Task: estimate the r2SCAN+rVV10 result for Al2MoTe4 (P-1).
Answer: density 5.29 g/cm³, energy above competing phases 10 meV/atom and cohesive energy 3.80 eV/atom